Simulation summary

| Formula | Space group | Theory | Formation energy from the elements [eV/atom] |
|---|---|---|---|
| Al<sub>3</sub>N<sub>2</sub>As | P3m1, No. 156 | PET-OMAD-S (machine-learned potential) | -0.77 |